DFT results

We ran r2SCAN+rVV10 on AlCoCl6 (space group No. 15) and found that its energy relative to the C2 ordering is 1.605 meV/atom.
We ran EAM (force field) on Al6Ta (space group No. 12) and found that its volume per atom is 17 Å^3/atom.
When La2IrO5 (space group I4/m) (at 7.5 GPa) is calculated with SOGGA, the density of states within about 0.4 eV of the Fermi energy is 0.555 states/eV per atom.
When Cd2Hg4S3Se3 (space group P3m1) (+1.2% biaxial strain in the (0001) plane) is calculated with PBEsol, the total energy per atom referenced to zero strain is 2.142 meV/atom and the average in-plane stress (σxx + σyy)/2 (tensile > 0) is 1.070 GPa.
We ran r2SCAN on TiNbO4 (space group C2/m) and found that its density is 4.434 g/cm^3, its average nearest-neighbor distance is 1.902 Å, its lattice parameter a is 12.26 Å, its b lattice parameter is 3.888 Å, its cell parameter along the c axis is 6.710 Å and its β (conventional cell) is 106.5 degrees.
When PdSrBr6 (space group No. 148) (+2% axial strain along [1-100] at fixed cross-section) is calculated with PBEsol, the total energy per atom referenced to zero strain is 1.078 meV/atom and the tension-positive uniaxial stress is 0.684 GPa.
We ran PBE+U on Fe2As2O7 (space group C2/m) and found that its heat of formation is -1.7 eV atom⁻¹.
When BiCuAu2 (space group No. 123) is calculated with r2SCAN, the theoretical Eg is 0.0 eV.
When BaPdRhGe2 (space group F222) (at 1.5 GPa) is calculated with r2SCAN, the first-shell Pd bond distance (max.) is 2.506 Å and the volumetric strain is -2.573 %.
We ran optB88-vdW on BaTeF6 (space group C2/m) and found that its theoretical Eg is 4.4 eV.
When Pt2Hf2VS10 (space group No. 164) is calculated with MACE-MPA-0+D3(BJ) (machine-learned potential), the G_VRH is 28.72 GPa, the Young's modulus E in the Hill approximation is 71.16 GPa, the elastic constant C11 is 149.8 GPa, the elastic constant C12 is 41.54 GPa, the elastic constant C13 is 17.48 GPa and the elastic constant C33 is 41.62 GPa.
When KAsSe3 (space group No. 71) is calculated with HSE06, the theoretical Eg is 1.1 eV.